DFT results

DFT-HSE06 gives C substituting for Si close to the interface between Al2O3 and 4H-SiC(0001) (in 4H-SiC, 0.6 Å from C-face Al2O3/4H-SiC(000-1) interface 2, site coordinated by 4 C) (remark: one site in one model; a metastable level; includes a wider rearrangement of the stack; this method missed its lab check) a transition level below conduction band of 4H-SiC (0/-1) of 1.74 eV, a transition level above valence band of amorphous Al2O3 (0/-1) of 3.86 eV and a transition level below conduction band of amorphous Al2O3 (0/-1) of 1.58 eV.